DFT results

Compound, Space group, System, lab value, Functional, Remark, Result
cubic PTO, Pm-3m, optimization started from an orthorhombic Pmmm cell, PbTiO3 (P4mm): bulk modulus 81.56 GPa, MACE-MPA-0 (machine-learned potential), -, bulk modulus 176 GPa
HfNb2CN2, P3m1, "under biaxial strain of +2% in the (11-20) plane, other dimensions fixed", -, PET-OMat-S (machine-learned potential), -, "energy relative to the unstrained cell 17.01 meV/atom; mean in-plane stress, positive in tension 11.21 GPa"
L12 Ni3Ge, -, -, -, PET-OMat-S (machine-learned potential), without LO-TO splitting, highest zone-center phonon 287 cm⁻¹
CaMnN2, P6_3/mmc, moments aligned ferromagnetically, -, DFT-LDA, -, calculated band gap 0.00 eV
CuGaF4, R-3m, -, -, DFT (PBEsol), -, formation energy -1.82 eV per atom
AgPd2Sn, F-43m, -, -, r2SCAN meta-GGA, -, density of states within about 0.2 eV of the Fermi level 0.386 states/eV per atom; mean Fermi velocity 9.493 10⁵ m/s
wurtzite CdS, P63mc, -, -, DFT (PBE), -, energy relative to the zinc blende structure -1.19 meV/atom
Ba3ZrSn2O9, P4/mmm, +2.4% biaxial strain in the (001) plane, -, DFT (PBE), -, lowest optical phonon at the zone centre (negative if imaginary) 60.85 cm⁻¹; mean electronic relative permittivity 4.993; long-wavelength refractive index (mean over directions) 2.235
B2 HfCo, Pm-3m, -, -, DFT (PBE), not the ground state; doubtful, magnetic moment 0.38 μB per atom
SrCaTi2O6, P4/mmm, constrained to the SrCaZr2O6 lattice, -, LDA+U, doubtful, hole mass (harmonic mean over directions) 1.287 m_e
Bi2Sb2S3Te3, Cm, +2% biaxial strain in the (010) plane, -, MACE-MPA-0+D3(BJ) (machine-learned potential), -, volume 29.5 Å³ per atom
CsNaMgSe2, P-4m2, -, -, PET-OMat-S+D3(BJ) (machine-learned potential), without LO-TO splitting, highest zone-center phonon 264 cm⁻¹
Hf2TiCN2, Imm2, -, -, PET-OMat-S (machine-learned potential), -, bulk modulus 245 GPa
MoGeSi, Cm, -, -, DFT-LDA, -, formation energy -0.39 eV per atom
L10 TiGa, P4/mmm, +1.2% uniaxial strain along [001], -, DFT (PBEsol), -, "density of states within about 0.2 eV of the Fermi level 0.705 states/eV per atom; mean Fermi velocity 4.196 10⁵ m/s; energy relative to the unstrained cell 0.807 meV/atom; uniaxial stress, positive in tension 1.608 GPa"
WRe3Se2Te6, P3m1, -, -, DFT-LDA, -, magnetic moment 0.00 μB per atom